{"compound": "the gas-phase reaction RhCp(CO)(NMe3) → RhCp(NMe3) + CO", "method": "CCSD(T)//PBE0-D3(BJ)", "remark": "not checked against measurements", "DH_298 (bond dissociation enthalpy) [kJ mol⁻¹]": 226.0}
{"compound": "gas-phase reaction Zr(NH2)(OMe)3 → Zr(NH2)(OMe)2 + OMe", "method": "ωB97M-V//PBE0-D3(BJ)", "remark": "not checked against measurements", "DH_298 (bond dissociation enthalpy) [kJ mol⁻¹]": 464.5, "reaction Gibbs free energy at 298 K and 1 bar [kJ mol⁻¹]": 414, "reaction Gibbs free energy at 500 K and 1 bar [kJ mol⁻¹]": 376, "reaction Gibbs free energy at 700 K and 1 bar [kJ mol⁻¹]": 337}
{"compound": "gas-phase reaction Fe(iPrCp)2 → Fe(iPrCp) + iPrCp", "method": "ωB97M(2)//PBE0-D3(BJ)", "remark": "not checked against measurements; far from the other functionals; a ground state's spin is unsure", "DH_298 (bond dissociation enthalpy) [kJ mol⁻¹]": 629.9}
{"compound": "gas-phase reaction GeEtCl3 → GeEtCl2 + Cl", "method": "r2SCAN-D4//PBE0-D3(BJ)", "DH_298 (bond dissociation enthalpy) [kJ mol⁻¹]": 383.0}
{"compound": "gas-phase reaction InH3(CO) → InH3 + CO", "method": "ωB97M(2)//PBE0-D3(BJ)", "remark": "this method missed its lab check", "DH_298 (bond dissociation enthalpy) [kJ mol⁻¹]": 24.3}
{"compound": "gas-phase reaction InH3(NCMe) → InH3 + MeCN", "system": "NCMe: acetonitrile", "method": "r2SCAN-D4//PBE0-D3(BJ)", "remark": "this method missed its lab check", "DH_298 (bond dissociation enthalpy) [kJ mol⁻¹]": 54.4}
{"compound": "gas-phase reaction Pt(MeCp)Me3 → PtMe3 + MeCp", "method": "r2SCAN-D4//PBE0-D3(BJ)", "remark": "not checked against measurements", "DH_298 (bond dissociation enthalpy) [kJ mol⁻¹]": 276.0}
{"compound": "gas-phase reaction IrCp(CO)(PH3) → IrCp(PH3) + CO", "method": "ωB97M(2)//PBE0-D3(BJ)", "remark": "not checked against measurements; a species has a lower, rearranged form", "DH_298 (bond dissociation enthalpy) [kJ mol⁻¹]": 305.2}
{"compound": "gas-phase reaction BMe2(OtBu) → BMe2 + OtBu", "method": "ωB97M(2)//PBE0-D3(BJ)", "remark": "not checked against measurements", "DH_298 (bond dissociation enthalpy) [kJ mol⁻¹]": 568.0}
{"compound": "gas-phase reaction WO(NEt2)4 → WO(NEt2)3 + NEt2", "method": "r2SCAN-D4//PBE0-D3(BJ)", "remark": "not checked against measurements", "DH_298 (bond dissociation enthalpy) [kJ mol⁻¹]": 235.5}
{"compound": "the gas-phase reaction LaCp2(iPr) → LaCp2 + iPr", "method": "CCSD(T)//PBE0-D3(BJ)", "remark": "not checked against measurements; a large T1 diagnostic", "DH_298 (bond dissociation enthalpy) [kJ mol⁻¹]": 248.3}
{"compound": "gas-phase reaction Cr(C2H4)(CO)5 → Cr(CO)5 + C2H4", "method": "CCSD(T)//PBE0-D3(BJ)", "remark": "the program warned about an electronic state", "DH_298 (bond dissociation enthalpy) [kJ mol⁻¹]": 126.0}
{"compound": "gas-phase reaction Ag(hfac)(thf) → Ag(hfac) + THF", "system": "hfac: hexafluoroacetylacetonato, thf: tetrahydrofuran", "method": "PBE0-D3(BJ)", "remark": "not checked against measurements", "DH_298 (bond dissociation enthalpy) [kJ mol⁻¹]": 75.4, "entropy of reaction at 298 K and 1 bar [J/(mol K)]": 163}
{"compound": "gas-phase reaction SiH3(Me-amd) → SiH2(Me-amd) + H", "system": "Me-amd: N,N'-dimethylacetamidinato", "method": "ωB97M-V//PBE0-D3(BJ)", "DH_298 (bond dissociation enthalpy) [kJ mol⁻¹]": 385.3, "reaction Gibbs free energy at 298 K and 1 bar [kJ mol⁻¹]": 348, "reaction Gibbs free energy at 500 K and 1 bar [kJ mol⁻¹]": 322, "reaction Gibbs free energy at 700 K and 1 bar [kJ mol⁻¹]": 296}
{"compound": "gas-phase reaction Si(CH2SiMe3)Cl3 → SiCl3 + CH2SiMe3", "method": "r2SCAN-D4//PBE0-D3(BJ)", "DH_298 (bond dissociation enthalpy) [kJ mol⁻¹]": 363.2}
{"compound": "gas-phase reaction PtF5 → PtF4 + F", "method": "PBE0-D3(BJ)", "remark": "not checked against measurements; spin-orbit coupling is treated only roughly", "DH_298 (bond dissociation enthalpy) [kJ mol⁻¹]": 127.0, "entropy of reaction at 298 K and 1 bar [J/(mol K)]": 130}
{"compound": "the gas-phase reaction Se(SiMe3)Cl → SeCl + SiMe3", "method": "CCSD(T)//PBE0-D3(BJ)", "DH_298 (bond dissociation enthalpy) [kJ mol⁻¹]": 330.2}
{"compound": "gas-phase reaction ScCl3 → ScCl2 + Cl", "method": "ωB97M-V//PBE0-D3(BJ)", "remark": "not checked against measurements", "DH_298 (bond dissociation enthalpy) [kJ mol⁻¹]": 490.5, "reaction Gibbs free energy at 298 K and 1 bar [kJ mol⁻¹]": 450, "reaction Gibbs free energy at 500 K and 1 bar [kJ mol⁻¹]": 422, "reaction Gibbs free energy at 700 K and 1 bar [kJ mol⁻¹]": 393}
{"compound": "gas-phase reaction B(iPr)3 → B(iPr)2 + iPr", "method": "ωB97M-V//PBE0-D3(BJ)", "remark": "not checked against measurements", "DH_298 (bond dissociation enthalpy) [kJ mol⁻¹]": 407.8, "reaction Gibbs free energy at 298 K and 1 bar [kJ mol⁻¹]": 343, "reaction Gibbs free energy at 500 K and 1 bar [kJ mol⁻¹]": 298, "reaction Gibbs free energy at 700 K and 1 bar [kJ mol⁻¹]": 253}
{"compound": "the gas-phase reaction ZrI(OMe)3 → Zr(OMe)3 + I", "method": "ωB97M-V//PBE0-D3(BJ)", "remark": "not checked against measurements", "DH_298 (bond dissociation enthalpy) [kJ mol⁻¹]": 349.4, "reaction Gibbs free energy at 298 K and 1 bar [kJ mol⁻¹]": 305, "reaction Gibbs free energy at 500 K and 1 bar [kJ mol⁻¹]": 273, "reaction Gibbs free energy at 700 K and 1 bar [kJ mol⁻¹]": 240}
{"compound": "gas-phase reaction Ba(tfac)2 → Ba(tfac) + tfac", "system": "tfac: trifluoroacetylacetonato", "method": "PBE0-D3(BJ)", "remark": "not checked against measurements", "DH_298 (bond dissociation enthalpy) [kJ mol⁻¹]": 470.9, "entropy of reaction at 298 K and 1 bar [J/(mol K)]": 181}
{"compound": "gas-phase reaction InMe2I → InMeI + Me", "method": "PBE0-D3(BJ)", "remark": "not checked against measurements", "DH_298 (bond dissociation enthalpy) [kJ mol⁻¹]": 247.4, "entropy of reaction at 298 K and 1 bar [J/(mol K)]": 155}
{"compound": "gas-phase reaction Ni(CO)3(NH3) → Ni(CO)3 + NH3", "method": "ωB97M(2)//PBE0-D3(BJ)", "remark": "this method missed its lab check", "DH_298 (bond dissociation enthalpy) [kJ mol⁻¹]": 102.8}
{"compound": "gas-phase reaction Ir(hfac)(cod) → Ir(cod) + hfac", "system": "cod: 1,5-cyclooctadiene, hfac: hexafluoroacetylacetonato", "method": "PBE0-D3(BJ)", "remark": "not checked against measurements", "DH_298 (bond dissociation enthalpy) [kJ mol⁻¹]": 514.6, "entropy of reaction at 298 K and 1 bar [J/(mol K)]": 235}
{"compound": "the gas-phase reaction InMe3(NH3) → InMe3 + NH3", "method": "r2SCAN-D4//PBE0-D3(BJ)", "remark": "this method missed its lab check", "DH_298 (bond dissociation enthalpy) [kJ mol⁻¹]": 62.7}
{"compound": "the gas-phase reaction WCl6 → WCl5 + Cl", "method": "ωB97M(2)//PBE0-D3(BJ)", "remark": "spin-orbit coupling is treated only roughly", "DH_298 (bond dissociation enthalpy) [kJ mol⁻¹]": 205.3}
{"compound": "the gas-phase reaction In(OH)2 → In(OH) + OH", "method": "PBE0-D3(BJ)", "remark": "not checked against measurements", "DH_298 (bond dissociation enthalpy) [kJ mol⁻¹]": 173.2, "entropy of reaction at 298 K and 1 bar [J/(mol K)]": 133}
{"compound": "the gas-phase reaction Cr(C6H6)2 → Cr(C6H6) + C6H6", "method": "r2SCAN-D4//PBE0-D3(BJ)", "remark": "not checked against measurements", "DH_298 (bond dissociation enthalpy) [kJ mol⁻¹]": 249.3}
{"compound": "gas-phase reaction NbCl5(PMe3) → NbCl5 + PMe3", "method": "CCSD(T)//PBE0-D3(BJ)", "remark": "not checked against measurements", "DH_298 (bond dissociation enthalpy) [kJ mol⁻¹]": 129.1}
{"compound": "gas-phase reaction SiF3(NMe2) → SiF3 + NMe2", "method": "PBE0-D3(BJ)", "remark": "not checked against measurements", "DH_298 (bond dissociation enthalpy) [kJ mol⁻¹]": 420.3, "entropy of reaction at 298 K and 1 bar [J/(mol K)]": 183}
{"compound": "gas-phase reaction ScCp2Cl → ScCp2 + Cl", "method": "CCSD(T)//PBE0-D3(BJ)", "remark": "not checked against measurements", "DH_298 (bond dissociation enthalpy) [kJ mol⁻¹]": 494.5}
{"compound": "gas-phase reaction Cr(CO)5(PH3) → Cr(CO)4(PH3) + CO", "method": "CCSD(T)//PBE0-D3(BJ)", "remark": "the program warned about an electronic state", "DH_298 (bond dissociation enthalpy) [kJ mol⁻¹]": 177.9}